{"compound": "AgCrGeSe3", "space_group": "Cmcm, orthorhombic", "method": "r2SCAN", "shear modulus [GPa]": 23.6, "Young's modulus [GPa]": 60.8, "Poisson ratio": 0.29, "density [g/cm³]": 5.91, "hydrostatic bulk modulus [GPa]": 40.6, "universal anisotropy index": 1.7}
{"compound": "In2O5Ti", "space_group": "Pnma, orthorhombic", "method": "r2SCAN", "shear modulus [GPa]": 81.5, "Young's modulus [GPa]": 213, "Poisson ratio": 0.31, "density [g/cm³]": 6.23, "hydrostatic bulk modulus [GPa]": 180, "universal anisotropy index": 0.08, "expt.": "density = 6280 kg/m³"}
{"compound": "Ir8Mn", "space_group": "I4/mmm, tetragonal", "method": "r2SCAN", "shear modulus [GPa]": 210, "Young's modulus [GPa]": 521, "Poisson ratio": 0.24, "density [g/cm³]": 20.9, "hydrostatic bulk modulus [GPa]": 331, "universal anisotropy index": 0.22}
{"compound": "FePd9Zr2", "space_group": "P4/mmm, tetragonal", "method": "r2SCAN", "shear modulus [GPa]": 84.0, "Young's modulus [GPa]": 219, "Poisson ratio": 0.30, "density [g/cm³]": 10.7, "hydrostatic bulk modulus [GPa]": 185, "universal anisotropy index": 0.34}
{"compound": "CaCrMnC2", "space_group": "I-4m2", "method": "r2SCAN", "shear modulus [GPa]": 49.1, "Young's modulus [GPa]": 128, "Poisson ratio": 0.30, "density [g/cm³]": 4.38, "hydrostatic bulk modulus [GPa]": 103, "universal anisotropy index": 6.4}
{"compound": "rock-salt BaPo", "method": "r2SCAN+rVV10", "shear modulus [GPa]": 16.9, "Young's modulus [GPa]": 42.5, "Poisson ratio": 0.26, "density [g/cm³]": 6.30, "hydrostatic bulk modulus [GPa]": 29.3, "universal anisotropy index": 1.7, "expt.": "density = 6.3 g/cm³ (halite type)"}
{"compound": "GaGeZr", "space_group": "Cmcm, orthorhombic", "method": "r2SCAN", "shear modulus [GPa]": 74.3, "Young's modulus [GPa]": 183, "Poisson ratio": 0.23, "density [g/cm³]": 7.11, "hydrostatic bulk modulus [GPa]": 109, "universal anisotropy index": 0.61}
{"compound": "HgRb2SiTe4", "space_group": "I-42m, tetragonal", "method": "r2SCAN+rVV10", "shear modulus [GPa]": 11.0, "Young's modulus [GPa]": 28.0, "Poisson ratio": 0.28, "density [g/cm³]": 5.46, "hydrostatic bulk modulus [GPa]": 20.6, "universal anisotropy index": 0.49}
{"compound": "Ir3Mg2Nb2", "space_group": "R-3m, rhombohedral", "method": "r2SCAN", "shear modulus [GPa]": 68.0, "Young's modulus [GPa]": 177, "Poisson ratio": 0.30, "density [g/cm³]": 10.9, "hydrostatic bulk modulus [GPa]": 143, "universal anisotropy index": 0.41}
{"compound": "B2BaHfO6", "space_group": "R-3, rhombohedral", "method": "r2SCAN", "shear modulus [GPa]": 42.9, "Young's modulus [GPa]": 113, "Poisson ratio": 0.31, "density [g/cm³]": 5.53, "hydrostatic bulk modulus [GPa]": 85.5, "universal anisotropy index": 3.6}
{"compound": "LaNiSn", "space_group": "Pnma, orthorhombic", "method": "r2SCAN", "shear modulus [GPa]": 32.6, "Young's modulus [GPa]": 84.6, "Poisson ratio": 0.30, "density [g/cm³]": 7.81, "hydrostatic bulk modulus [GPa]": 69.1, "universal anisotropy index": 0.64}
{"compound": "MgMoSc", "space_group": "P4/nmm, tetragonal", "method": "r2SCAN", "shear modulus [GPa]": 47.2, "Young's modulus [GPa]": 117, "Poisson ratio": 0.24, "density [g/cm³]": 4.50, "hydrostatic bulk modulus [GPa]": 68.8, "universal anisotropy index": 1.3}
{"compound": "MgSc4Zn5", "space_group": "P4/mmm, tetragonal", "method": "r2SCAN", "shear modulus [GPa]": 45.9, "Young's modulus [GPa]": 115, "Poisson ratio": 0.25, "density [g/cm³]": 4.83, "hydrostatic bulk modulus [GPa]": 75.7, "universal anisotropy index": 1.3}
{"compound": "Sc2HfZn", "space_group": "P4/mmm", "method": "r2SCAN", "shear modulus [GPa]": 48.7, "Young's modulus [GPa]": 121, "Poisson ratio": 0.25, "density [g/cm³]": 6.62, "hydrostatic bulk modulus [GPa]": 80.1, "universal anisotropy index": 0.81}
{"compound": "O9P3Rh", "space_group": "Cc, monoclinic", "method": "r2SCAN", "shear modulus [GPa]": 47.1, "Young's modulus [GPa]": 116, "Poisson ratio": 0.24, "density [g/cm³]": 3.56, "hydrostatic bulk modulus [GPa]": 71.6, "universal anisotropy index": 0.67}
{"compound": "La2Mg4NiRh", "space_group": "Amm2, orthorhombic", "method": "r2SCAN", "shear modulus [GPa]": 19.1, "Young's modulus [GPa]": 51.2, "Poisson ratio": 0.34, "density [g/cm³]": 4.91, "hydrostatic bulk modulus [GPa]": 54.1, "universal anisotropy index": 5.3}
{"compound": "Hf3Ru2Ir", "space_group": "P4/mmm", "method": "r2SCAN", "shear modulus [GPa]": 85.9, "Young's modulus [GPa]": 227, "Poisson ratio": 0.32, "density [g/cm³]": 15.1, "hydrostatic bulk modulus [GPa]": 212, "universal anisotropy index": 0.12}
{"compound": "BaCaPt2Sn4", "space_group": "Amm2, orthorhombic", "method": "r2SCAN", "shear modulus [GPa]": 24.1, "Young's modulus [GPa]": 63.7, "Poisson ratio": 0.32, "density [g/cm³]": 8.48, "hydrostatic bulk modulus [GPa]": 55.3, "universal anisotropy index": 1.4}
{"compound": "Ba2GeIn2", "space_group": "C2/m, monoclinic", "method": "r2SCAN", "shear modulus [GPa]": 19.6, "Young's modulus [GPa]": 48.7, "Poisson ratio": 0.24, "density [g/cm³]": 5.42, "hydrostatic bulk modulus [GPa]": 31.1, "universal anisotropy index": 0.61}
{"compound": "BiInMnO6", "space_group": "P-31c, trigonal", "method": "r2SCAN+U", "shear modulus [GPa]": 75.5, "Young's modulus [GPa]": 197, "Poisson ratio": 0.30, "density [g/cm³]": 7.38, "hydrostatic bulk modulus [GPa]": 158, "universal anisotropy index": 0.24}
{"compound": "Ag2BaGeS2Se2", "space_group": "C2, monoclinic", "method": "r2SCAN+rVV10", "shear modulus [GPa]": 17.6, "Young's modulus [GPa]": 46.7, "Poisson ratio": 0.32, "density [g/cm³]": 5.42, "hydrostatic bulk modulus [GPa]": 40.8, "universal anisotropy index": 0.62}
{"compound": "Sn5Bi", "space_group": "P6/mmm", "method": "r2SCAN", "shear modulus [GPa]": 27.2, "Young's modulus [GPa]": 69.4, "Poisson ratio": 0.28, "density [g/cm³]": 7.72, "hydrostatic bulk modulus [GPa]": 51.8, "universal anisotropy index": 1.4}
{"compound": "Ga6Mg4Pt7", "space_group": "Im-3m, cubic", "method": "r2SCAN", "shear modulus [GPa]": 48.8, "Young's modulus [GPa]": 131, "Poisson ratio": 0.35, "density [g/cm³]": 11.4, "hydrostatic bulk modulus [GPa]": 143, "universal anisotropy index": 0.05}
{"compound": "Na3ScBr6", "space_group": "P-31c", "method": "r2SCAN+rVV10", "shear modulus [GPa]": 7.7, "Young's modulus [GPa]": 20.4, "Poisson ratio": 0.33, "density [g/cm³]": 3.40, "hydrostatic bulk modulus [GPa]": 19.8, "universal anisotropy index": 0.19}